Compound  Symmetry  Case  Theory  Result
Pd2Au2Bi  -  film, in (100) orientation,, thickness ≈ 14 Å, indices referred to the ordered cell, Ag substituted for the outermost Au  optPBE-vdW  N(E) within ~0.2 eV of E_F 0.496 states/eV per atom
Ba5AgZn4  P4/mmm  -  LDA  N(E) within ~0.2 eV of E_F 0.786 states/eV per atom
VW8  I4/mmm  (100) surface, 18.8 Å film  optB88-vdW  N(E) within ~0.2 eV of E_F 0.645 states/eV per atom
Ti8Ta  I4/mmm  (110) surface, 12.2 Å film  HSE06  N(E) within ~0.2 eV of E_F 1.475 states/eV per atom
LaScPt2Ge2(10-10) surface  P-3m1  film 3.8 angstroms in thickness  PBEsol  N(E) within ~0.2 eV of E_F 1.204 states/eV per atom
Y8InSe4(101) surface  I4/m  film 7.5 angstroms in thickness  HSE06  N(E) within ~0.2 eV of E_F 0.513 states/eV per atom
ordered Hf0.5Ti1.5Pd  P4mm  -  HSE06  N(E) within ~0.2 eV of E_F 0.511 states/eV per atom
NiAu3(110) surface  P4/mmm  film 10.2 angstroms in thickness  HSE06  N(E) within ~0.2 eV of E_F 0.287 states/eV per atom
LaGaAl3  I4mm  -  HSE06  N(E) within ~0.2 eV of E_F 0.435 states/eV per atom
PdAuCu3(001) surface  C2/c  film 8.7 angstroms in thickness  WC  N(E) within ~0.2 eV of E_F 0.308 states/eV per atom
Ti2NbRu3  P4/mmm  (110) surface, 8.7 Å film  HSE06  N(E) within ~0.2 eV of E_F 0.425 states/eV per atom
La2Sc3(11-20) surface  R-3m  film 3.4 angstroms in thickness  HSEsol  N(E) within ~0.2 eV of E_F 1.848 states/eV per atom
Ti2TaW2Mo4(100) surface  C2/m  film 6.4 angstroms in thickness  GAM  N(E) within ~0.2 eV of E_F 0.969 states/eV per atom
Sc4FeGa3  P4/mmm  -  LDA  N(E) within ~0.2 eV of E_F 0.417 states/eV per atom
Rh2ZnGe  P4/mmm  -  r2SCAN  N(E) within ~0.2 eV of E_F 0.366 states/eV per atom; average v_F 4.729 10⁵ m/s
VPt  P4/mmm  (101) surface, 11.0 Å film  LDA  N(E) within ~0.2 eV of E_F 0.971 states/eV per atom